Computed values

the third transition state in the aqueous cleavage of the Si-H bond of Si(OSiH3)3-H (a cluster model of silicon's native oxide) by OH⁻, 3 further explicit waters, etchant at 1 mol/L, associative path; at this point: 2 H transfers by ωB97M-V/SMD//B3LYP-D4 => IAO-derived charge of the silicon center 1.92 e, IAO charge on the leaving H -0.42 e
product complex (PC) for the abstraction IrF₆(g) + SiCl₃(g) → IrF₅(g) + SiCl₃F(g), triplet state by PW6B95-D3(BJ)//ωB97X-D3(BJ) (remark: not checked against measurements; strong spin-orbit coupling is left out) => relative enthalpy at 298 K (vs. separated reactants) -410.2 kJ/mol
wet chemical oxidation of the Si-Si bond of SiH₂(OH)-SiH₃ (Si cluster model) with aqueous H₂O₂, stepwise oxidation mechanism, 3 additional explicit waters, etchant concentration 1 mol/L by ωB97M-V/C-PCM//B3LYP-D4 (remark: this method missed its lab check) => Gibbs free energy of the product complex relative to the separated reactants at 25 °C -524.6 kJ/mol
the aqueous cleavage of the Si-N bond of Si(OH)3-NH2 (a cluster model of silicon nitride) by F⁻, 4 further explicit waters, etchant at 1 mol/L, an alternative to the lowest path found, associative path by ωB97M-V/SMD//B3LYP-D4 (remark: this method missed its lab check; ωB97M-V's Si-N barriers are far below those from measured etch rates) => Δ‡G at 25 °C (greatest increase from the reactants or any preceding local minimum) 46.3 kJ/mol
bare TiN(100), reaction Ru(EtCp)(dmpd) → Ru(dmpd)* + EtCp* (Ru(EtCp)(dmpd) = (2,4-dimethylpentadienyl)(ethylcyclopentadienyl)ruthenium) at a full inhibitor layer of butanethiol (bound by BuSH → C4H9S* + ½ H2; 5.6 per nm²), less one molecule per cell,, 1.78 nm² cell by optB88-vdW//r2SCAN+rVV10 (remark: not checked against measurements; from a constrained structure, not a true saddle; its electronic state is in doubt; the reference layer relaxed to a lower form) => activation barrier from the adsorbed state 6.51 eV
B-O bond-breaking reaction of water with the borosilicate glass model B(OH)₂-OSi(OH)₃ in aqueous solution (aided by NH₃), 1 M etchant, 3 more waters treated explicitly, associative channel by LC-ωPBE-D3(BJ)/SMD//B3LYP-D4 (remark: this method missed its lab check) => Δ‡G at 25 °C (greatest increase from the reactants or any preceding local minimum) 43.3 kJ/mol, log10 of the pseudo-first-order Eyring rate constant per bond in s⁻¹ at 25 °C and 1 mol/L etchant 5.2
the Σ17 (223)[1-10] symmetric tilt grain boundary in fcc Ag by RPBE (remark: the same calculation in r2SCAN missed its lab check; a lower structure may exist) => EGB 0.312 J/m²
GaAs, Na at the Ga position (NaGa), under the most favourable growth conditions for the dopant, Δμ_Na = -0.92 eV and Δμ_Ga = -0.79 eV relative to the elemental phases by r2SCAN with HSE06 band edges (remark: not checked against measurements) => defect formation energy at the valence band maximum (q = -1) 2.83 eV, defect formation energy at the valence band maximum (q = -2) 3.60 eV, defect formation energy at mid-gap 2.16 eV